DFT results

Ag₂BiSbTe₄ (P2/m, monoclinic) / HSE06 / calculated bandgap energy: 0.00 eV